DFT results

| Formula | System | Theory | Remark | ¹¹⁵In isotropic hyperfine coupling constant [MHz] | ¹¹⁵In hyperfine coupling tensor principal component (smallest in magnitude) [MHz] | ¹¹⁵In hyperfine coupling tensor principal component (intermediate in magnitude) [MHz] | Principal value of A(¹¹⁵In) with the largest magnitude [MHz] |
|---|---|---|---|---|---|---|---|
| a-InGaZnO4 | In atom (neighbours O at 2.01, 2.07, 2.12, 2.18 and 2.44 Å; nearest metal Zn at 3.00 Å; 4.78 Å from the defect) at an O vacancy (charge +1; the missing O was bonded to 2 In and 1 Zn; nearest metals In at 1.9 Å, In at 2.2 Å, Zn at 2.5 Å, Ga at 3.4 Å and Ga at 3.6 Å) | HSE06 on r²SCAN geometries | not checked against measurements; a learned potential made the glass; this method's Ga and In couplings were 30 to 70% too small in two measured radicals; the isotropic part lacks core polarization; this form is never the stable one in HSE06 | 34.8 | 34.2 | 34.5 | 35.8 |